With WC, we obtain for gallium monoxide (001) in P4_12_12, #92 (t_film = 9.0 Å) a computed electronic band gap of 0.00 eV.

With PBEsol+D3(BJ), we obtain for the (010) surface plane of silver cadmium indium selenide (AgCdInSe3) in Cm, #8 (t_film = 8.5 Å) a computed electronic band gap of 1.09 eV.

With r2SCAN+rVV10, we obtain for the (001) surface of FeAlGe in P4/nmm (16.4 Å film) a computed electronic band gap of 0.00 eV.

Calculations on a (001) slab of Sr-Mg-La compound SrMg6La5 (approximately 8 Å thick, {110} in cubic notation) with HISS yield a computed electronic band gap of 0.00 eV.

Calculations on the (110) surface plane of Au-Zn-Ga compound AuZn4Ga in P4/mmm, #123 (t_film = 9.7 Å) with HISS yield a computed electronic band gap of 0.00 eV.

Calculations on a two-dimensional structure of PoSbBr in P3m1, #156 (thickness 1 layer) with TPSS yield a computed electronic band gap of 1.19 eV.

With HSE06, we obtain for the (001) surface plane of Pt-Ag compound Pt3Ag2 in I4/mmm, #139 (t_film = 10.1 Å) a computed electronic band gap of 0.00 eV.

Calculations on GaInB2As3Sb in P1, #1 with OFR2 yield a computed electronic band gap of 0.00 eV.

Calculations on SnSi3S6 in R3, #146 with DSH yield a computed electronic band gap of 1.43 eV.

With rev-vdW-DF2, we obtain for the (100) surface plane of tungsten nickel phosphide (W2NiP3) in C2/m, #12 (t_film = 18.2 Å) a computed electronic band gap of 0.00 eV.

Calculations on Zr2N in P-3m1 with HSE06 yield a computed electronic band gap of 0.00 eV.

Calculations on the (010) surface plane of iron hafnium silicide (Fe2Hf3Si4) in C2/m, #12 (t_film = 3.9 Å) with PBEsol+DMFT yield a computed electronic band gap of 0.00 eV.